## orthorhombic CdHg2SSe2 (Cmc2_1, orthorhombic)
PET-OMat-S (machine-learned potential) results
lowest ω_opt(Γ) (< 0 if imaginary): 23.21 cm^-1
average κ_L at 300 K: 0.723 W/m-K
κ_l,avg (300 K, no isotope scattering): 0.725 W/m-K

## ZrRh3B (Pm-3m)
HSE06 hybrid DFT results
lowest ω_opt(Γ) (< 0 if imaginary): 128.1 cm^-1